Compound & System & Theory & Remark & Result \\
\hline
cleavage of chlorine from surface-bound SiCl2F2, with SiClF2 and Cl both staying adsorbed, on TaSi2(10-12) terminated by silicon & - & harmonic transition-state theory on RPBE//rev-vdW-DF2 & - & base-10 logarithm of the per-site reverse rate constant in s⁻¹ at 300 °C and unit coverages -0.1; log10 of the reactive sticking coefficient at 300 °C -14.0 \\
amorphous oxide of Ga and Zn in the atomic ratio 1:2 & Zn atom (bonded to 4 O at 1.89 to 2.05 Å) (the lower in coupling of 2 such), quenched sample no. 1, free of defects & DFT (r2SCAN) & such values missed their lab check; a learned potential made the glass & ⁶⁷Zn NQCC (C_Q) 25.4 MHz; asymmetry parameter η of the electric field gradient tensor 0.44 \\